Crystal	Case	Theory	Remark	Quadrupolar coupling constant of ⁹¹Zr [MHz]
monoclinic ZrO2	Zr-site Ni (NiZr), charge -2, spin 1, about C1 symmetry, nucleus: Zr with 7 O at 1.97 to 2.33 Å, 3.8 Å from the atom with the most spin	PBEsol on HSE06 geometries	not checked against measurements	-22.0